Computed values

| Formula | Method | Remark | Result |
|---|---|---|---|
| HfB₂(101̄1) [P6/mmm]/Ca(110) [Fm3̄m] junction | r2SCAN+rVV10 | - | work of separation 2.11 J/m²; shortest distance across 2.61 Å; contact potential 1.46 eV |
| C(0001) [P6₃/mmc]/SrTiO₃(100) [Pm3̄m] junction | r2SCAN+rVV10 | this method failed a lab check: work of separation | work of separation 0.432 J/m² |
| ZrS₂(0001) [P3̄m1]/ZnO(0001)A [P6₃mc] junction | r2SCAN+rVV10 | - | work of separation 1.40 J/m²; shortest distance across 1.81 Å; interface dipole 0.586 eV |
| Ba₂ZrO₄(001) [I4/mmm]/BeO(101̄0) [P6₃mc] junction | r2SCAN+rVV10 | - | work of separation 1.59 J/m²; shortest distance across 1.71 Å; interface dipole -3.26 eV |
| Ima2 Ca2Ga2O5(010) on Pnma NaMgF3(001) | r2SCAN+rVV10 | - | work of separation 1.70 J/m²; shortest distance across 1.96 Å; interface dipole 0.238 eV |
| ScAs(100) [Fm3̄m]/BaCu₄S₃(010) [Cmcm] junction | r2SCAN+rVV10 | this method failed a lab check: work of separation | work of separation 0.811 J/m² |
| Im-3m Nb(110) on Fd-3m CoAl2O4(110) | r2SCAN+rVV10 | this method failed a lab check: work of separation | work of separation 2.37 J/m² |
| ScPdSb(110) [F4̄3m]/HfSiO₄(101) [I4₁/amd] junction | r2SCAN+rVV10 | - | work of separation 1.39 J/m²; shortest distance across 2.12 Å; interface dipole 1.83 eV |
| Ti₅Te₄(100) [I4/m]/LaPt₂(100) [Fd3̄m] junction | r2SCAN+rVV10 | - | work of separation 1.43 J/m²; shortest distance across 2.52 Å; contact potential 1.34 eV |
| Ba₂MgWO₆(110) [Fm3̄m]/Ge(110) [Fd3̄m] junction, fit 2 | r2SCAN+rVV10 | - | work of separation 1.15 J/m²; shortest distance across 1.96 Å; interface dipole -1.81 eV |
| AgScSe₂(0001) [P3̄m1]/YOF(0001) [R3̄m] junction, fit 2 | r2SCAN+rVV10 | - | work of separation 0.504 J/m²; shortest distance across 2.68 Å; interface dipole -0.0339 eV |
| R-3m KNdS2(10-14) on P3121 Te(10-10) | r2SCAN+rVV10 | - | work of separation 0.369 J/m²; shortest distance across 3.09 Å; interface dipole -0.620 eV |
| Ibam SiSe2(010) on Fd-3m Ge(110), fit 2 | r2SCAN+rVV10 | - | work of separation 0.143 J/m²; shortest distance across 3.23 Å; interface dipole -0.466 eV |
| I4/mmm Ba4As2O(001) on P-1 CaGe2O5(10-1) | r2SCAN+rVV10 | - | work of separation 1.19 J/m²; shortest distance across 2.00 Å; interface dipole -2.96 eV |
| Pnma K2SO4(010) on Fm-3m PbF2(110) | r2SCAN+rVV10 | - | work of separation 0.436 J/m²; shortest distance across 2.57 Å; interface dipole 0.293 eV |
| Im-3m Li(100) on P-62m Pd2Ge(10-10) | r2SCAN+rVV10 | - | work of separation 2.32 J/m²; shortest distance across 2.49 Å; contact potential -1.58 eV |
| Pt(100) [Fm3̄m]/BiOBr(001) [P4/nmm] junction | r2SCAN+rVV10 | this method failed a lab check: work of separation | work of separation 0.687 J/m² |
| R-3m KNdS2(10-14) on F-43m CuBr(110) | r2SCAN+rVV10 | - | work of separation 0.657 J/m²; shortest distance across 2.16 Å; interface dipole -1.39 eV |
| MgB₂(0001) [P6/mmm]/HfZrO₄(001) [P1̄] [baddeleyite (001)] junction | r2SCAN+rVV10 | this method failed a lab check: work of separation | work of separation 1.88 J/m² |
| OsP₂(101) [Pnnm]/BaTiO₃(100) [Amm2] junction | r2SCAN+rVV10 | - | work of separation 1.71 J/m²; shortest distance across 1.67 Å; interface dipole 0.352 eV |
| Pnma LaInO3(100) on Fd-3m Ge(110) | r2SCAN+rVV10 | - | work of separation 1.49 J/m²; shortest distance across 1.85 Å; interface dipole -0.607 eV |
| ZrSe₃(001) [P2₁/m]/ZrO₂(001) [P4₂/nmc] junction | r2SCAN+rVV10 | - | work of separation 0.362 J/m²; shortest distance across 3.21 Å; interface dipole -0.477 eV |
| Hf(101̄0) [P6₃/mmc]/HfO₂(001) [Pbca] junction | r2SCAN+rVV10 | this method failed a lab check: work of separation | work of separation 2.95 J/m² |
| ThSiO₄(100) [I4₁/amd]/Sb₂Te₂Se(0001) [R3̄m] junction | r2SCAN+rVV10 | - | work of separation 0.379 J/m²; shortest distance across 3.07 Å; interface dipole 0.223 eV |